Calculations on Zn at the Σ5 (001) twist grain boundary in fcc Ir (substituting for Ir 1.2 Å from the boundary plane, one solute atom per 0.74 nm²) with r2SCAN (remark: this method missed its lab check) yield a segregation energy ΔE_seg from a bulk Ir substitutional site (negative if bound) of -0.30 eV.
Calculations on a C atom (bonded to 3 H and C) of intact adsorbed RuCpEt(CO)2 on clean TiN(100) surface (adsorbed at an areal density of 0.86/nm²) with RPBE ΔSCF on r2SCAN+rVV10 geometries (remark: its lab check passed, but had no case like this; the hole is probably overscreened in this small cell) yield a BE(C 1s) relative to the Fermi edge with single-line experimental calibration of 285.49 eV.
With DLPNO-CCSD(T)/CBS//B3LYP-D4 plus ωB97M-V/SMD solvation, we obtain for the H2O + Ti(OH)3(NHTiF3) reaction yielding Ti(OH)3(NH2) + TiF3(OH) in water (un-ionized molecules at 1 M in pure water, without explicit solvation) (remark: checked against only a few measurements) a change in Gibbs energy on reaction at 25 °C of -102.0 kJ mol⁻¹.
Calculations on the second transition state (TS2) in the mechanism by which H3PO4 cleaves the Al–P bond of Al(OH)2(H2O)-PH2 (a cluster representing AlP) in water (3 further explicit waters, etchant at 1 mol/L, a path on which the metal first binds the new group; at this point: 3 H transfers) with B3LYP-D4/C-PCM yield an aluminum–phosphorus separation along the bond to the leaving group of 2.375 Å and an imaginary frequency magnitude of 652 cm⁻¹.
Calculations on the reaction cyclo[CH2CH2CH2CH2CH2CH2CH2CH2]* → cyclo[CH2CH2CH2CH2CH2CH2CH2CH]* + H* on θ-CuAl2(101) with non-spin-polarized r2SCAN+rVV10//rev-vdW-DF2 in VASP (remark: the same calculation in rev-vdW-DF2 missed its lab check; these minima needn't be the lowest) yield a ΔE‡_fwd relative to the local minimum adjoining the TS on the reactant side of 1.400 eV and a reverse activation energy relative to the adjacent product-side local minimum of 0.926 eV.
With r2SCAN, we obtain for an In atom (bonded to 6 O; 3.96 Å from the defect) at interstitial H (charge -1; as H on metal; nearest metals Ga at 1.7 Å, In at 2.0 Å, Ga at 2.6 Å, In at 3.6 Å and Ga at 3.7 Å) in amorphous indium gallium oxide with an atomic In:Ga ratio of 3:1 (remark: such values missed their lab check, which had only other elements; a learned potential made the glass; usually not the lowest form at this charge) a ¹¹⁵In NQCC (C_Q) of -173 MHz and a quadrupolar asymmetry parameter η_Q of 0.43.
Calculations on a threefold-coordinated C adatom atop a second-layer C, bonded to three Si and carrying a dangling bond, near the SiO2/4H-SiC interface on the polar faces (0.5 Å into the amorphous SiO2 from interface 1, the Si face, (0001), of 4H-SiC against SiO2, total charge 0, reaction: C• + HF → C-F + H) with LC-ωPBE (remark: one path at one site in one model; a route with other bond changes is lower; the released atom ends up bonded, not free; an end point may not be fully relaxed; more than one step, with one saddle converged; not checked against measurements) yield an apparent activation energy relative to the separated neutral dangling bond and gas-phase HF of 1.63 eV.
Calculations on the reaction TiBr4(g) + 4 SiH3CH3(g) → TiSi2(s) + 2 SiBr2(g) + 4 H2(g) + 4 CH4(g) with ωB97M-V with measured sublimation enthalpies and rev-vdW-DF2's formation energy of the solid (remark: this method missed its lab check) yield an enthalpy change of the reaction at 298 K of 0.73 eV.
Calculations on an O atom (bonded to 3 In and 1 Ga; 3.92 Å from the defect) at interstitial H (charge -1; as H on metal; nearest metals In at 2.0 Å, In at 2.0 Å, Ga at 3.0 Å, Ga at 3.2 Å and In at 3.5 Å) in amorphous In-Ga oxide (In:Ga = 2:1) with r2SCAN (remark: not checked against measurements; a learned potential made the glass; usually not the lowest form at this charge; includes a lasting rearrangement of the glass; without the cell's charged background, about 0.2 eV higher per unit of positive charge; with the core hole its sign may differ) yield an O 1s binding energy shift without final-state effects, relative to the O average in the defect-free film of -0.58 eV and an initial-state chemical shift of the O 1s XPS binding energy from the same atom's defect-free value of -0.01 eV.
Calculations on a surface Mg atom (bonded to 5 O, and to Cl of the adsorbate; 0.1 Å above the adsorbate-free surface's top heavy atom; one of 3 alike) beside intact adsorbed SiHCl3 on clean MgO(100) surface (adsorbed at an areal density of 0.71/nm²) with PBEsol ΔSCF on r2SCAN+rVV10 geometries (remark: its lab check passed, but had no case like this; its calibration, in a metal, may not carry over; a bond of the surface opens) yield a Mg 2p3/2 binding energy (referenced to the vacuum level of the adsorbate-free surface, calibrated to one measured line) of 53.74 eV.
Calculations on an O atom (neighbours Zn at 2.00 Å (which has 4 O), In at 2.19 Å (6 O), In at 2.27 Å (6 O), In at 2.28 Å (6 O)) in amorphous indium zinc oxide with an atomic In:Zn ratio of 2:1 (non-defective cell, melt-quench realization 6, spectrum broadened by 1 eV, photon energies calibrated using the experimental ZnO peak) with r2SCAN with a full core hole (remark: not checked against measurements; a learned potential made the glass) yield an oxygen K-edge photoabsorption cross section at peak 1 of 2 of 1.15 Mb and a cross section at the 2nd of 2 maxima in the O K-edge NEXAFS of 0.95 Mb.
With harmonic transition-state theory on rev-vdW-DF2, we obtain for Cl loss from adsorbed AlCl3 to give AlCl2* and Cl* on the Al/Co termination of CoAl(110) in the presence of preadsorbed Co (17.6 atoms nm⁻²) (periodic surface cell of 0.91 square nanometres) (remark: this method missed its lab check on clean surfaces' barriers; an adsorbed state may be short-lived; it may split as it lands; no saddle was found on the path; may be too fast, as any rise to the separated fragments isn't counted; further bonds break past the saddle) a log10(k_f/s⁻¹) at 200 °C of 10.5, a log10(k_f/s⁻¹) at 300 °C of 11.1 and a log10(k_f/s⁻¹) at 400 °C of 11.5.
Calculations on a Ga atom (bonded to 4 O; 2.80 Å from the defect) at an O vacancy (charge 0; the missing O was bonded to 3 Ga; nearest metals Ga at 1.4 Å, Ga at 1.6 Å, Ga at 2.0 Å, Ga at 2.8 Å and Zn at 3.1 Å) in amorphous Ga-Zn oxide (Ga:Zn = 5:1) with r2SCAN (remark: such values missed their lab check; a learned potential made the glass) yield a ⁷¹Ga quadrupolar coupling constant C_Q of -25.1 MHz and a quadrupolar asymmetry parameter η_Q of 0.33.
Calculations on the Rh adatom on Zn-precovered Rh(111) (11.9 Zn/nm²) (periodic surface cell of 1.01 square nanometres) with rev-vdW-DF2 yield a q_Bader(ads) of -0.32 e, a work function change upon adsorption, ΔΦ of 0.06 eV and an ω_max of the adsorbate (harmonic) of 152 cm⁻¹.
Calculations on the band of the bend of GaH bonded to three N (mixed with the antisymmetric Ga-N stretch of NH bonded to three Ga; skeletal bend at NH bonded to three Ga; one mode per cell) at the reacting site before the step H* + H* → H2(g) (at two bonded surface atoms (Ga-H and N-H)) on otherwise clean GaN(10-10) (slab model with a cell area of 1.3 nm²) with r2SCAN+rVV10 (remark: not checked against measurements) yield an I_IR per cell (E ⊥ surface) of 5.9 km/mol.
Calculations on wurtzite-type AlN with gallium substituted on 8.33% and yttrium on 8.33% of the cation sites (zero stress, one Al40Ga4Y4N48 SQS supercell, coherent switching path through the planar layered-hexagonal structure) with LDA (remark: not checked against measurements) yield a ferroelectric switching energy barrier of 209.3 meV per formula unit and an energy difference between the reversed and initial states at fixed dopant positions of 2.7 meV per formula unit.